orthorhombic Sn3Nb2Ge (space group Fdd2)
functional: DFT-r2SCAN
D_calc: 7.941 g/cm³
mean nearest-neighbor separation: 2.817 angstrom
lattice constant a: 5.665 angstrom
b-axis lattice constant: 18.44 angstrom
c lattice constant: 9.842 angstrom
average distance from the Ge site to its 15 nearest neighbors: 3.319 angstrom

1T-VSeS (space group P3m1)
functional: LDA (VWN)
calculated E_gap: 0.00 eV